| formula | symmetry | system | functional | remark | formation energy E_f [eV] |
|---|---|---|---|---|---|
| VCr₄Al | F-43m, #216 | neutral vanadium monovacancy (v_V), 24-atom supercell, referenced to the pure elements | LDA | - | 4.84 |
| Au4In | C2/m | neutral In vacancy, 30-atom cell, In-rich | r²SCAN | - | 1.08 |
| CaZn₂ | P6₃/mmc, #194 | neutral Zn monovacancy (V_Zn) (6-fold site), 36-atom host supercell, Zn-rich regime | vdW-DF3-opt1 | doubtful: it includes the strain energy of another functional's geometry | 1.52 |
| KNaTeBr6 | P312 | neutral Br interstitial, 27-atom cell, from the pure elements | r²SCAN+D3(BJ) | - | 0.48 |
| Rh₂PdSn | I4/mmm, #139 | neutral Rh monovacancy (V_Rh), 32-atom supercell, referenced to the pure elements | vdW-DF-cx | doubtful: it includes the strain energy of another functional's geometry | 0.71 |
| WTi2SnS8 | C2/m | neutral Ti vacancy, 36-atom cell, from the pure elements | GGA-PBEsol | - | 6.18 |
| TaV2Ru | F-43m | neutral V vacancy (next to 4 Ru and 4 V), 32-atom cell, from the pure elements | HSE | doubtful: it includes the strain energy of another functional's geometry | 4.24 |
| Ga₇P₂As₂Sb₃ | Cm, #8 | neutral Ga-on-Sb antisite defect (Ga_Sb) (site 2 of 3), 28-atom supercell, referenced to the pure elements | r²SCAN | doubtful | 1.18 |
| CdSn₇O₈ | Pmm2, #25 | neutral H in an interstitial position (Hᵢ), 32-atom supercell, referenced to the pure elements | LDA | doubtful: it includes the strain energy of another functional's geometry | -0.27 |
| Li2PdTeO6 | R3 | neutral O vacancy (site 1 of 2), 40-atom cell, from the pure elements | SevenNet-0 (machine-learned potential) | - | 1.37 |
| LaY₅As₆ | C2/m, #12 | neutral As self-interstitial (Asᵢ), 36-atom supercell, referenced to the pure elements | PET-OMat-S (machine-learned potential) | - | 2.84 |
| Al2Se3 | P3m1 | neutral Se vacancy (site 2 of 3), 45-atom cell, Se-rich | MACE-MPA-0 (machine-learned potential) | doubtful: it includes the strain energy of another functional's geometry | 3.02 |